Computed values

reaction Ru(cymene)(chd)* → Ru(cyclo[CH2CHCHCHCHCH])(cymene)* + H* on Ru(10-15), chd: 1,3-cyclohexadiene, cymene: p-cymene | RPBE//rev-vdW-DF2 (remark: this method puts whole depositions too far uphill) | reaction energy for separately adsorbed reactants and products: -0.55 eV
Mo (110), bare, reaction C3H7Si* → C3H7* + Si* at a full inhibitor layer of trichloro(propyl)silane (bound by Si(nPr)Cl3 → SiC3H7* + 3 Cl*; 2.0 per nm²), cell footprint 1.54 nm² | r²SCAN+rVV10 (remark: this method missed its lab check on layers' densities and losses; other bonds change too; the products may lie far above their lowest places) | energy change of reaction, with the products still adsorbed: 1.54 eV